DFT results

Q: What does PET-OMat-S (machine-learned potential) give for Pu2Pt2Ga (#127) (remark: not the ground state; without LO-TO splitting)?
A: The highest Γ-point phonon frequency is 137 cm-1.

Task: estimate the PET-OMat-S (machine-learned potential) result for RuPd3Ni2Si3 (#38) (remark: without LO-TO splitting).
Answer: highest Γ-point phonon frequency 391 cm-1

Task: estimate the DFT-r2SCAN result for Cu2AuIn4 (#12) (remark: without LO-TO splitting).
Answer: highest Γ-point phonon frequency 186 cm-1

Q: What does PET-OMat-S (machine-learned potential) give for Cu2CrGeSe4 (#121) (remark: without LO-TO splitting)?
A: The highest Γ-point phonon frequency is 237 cm-1.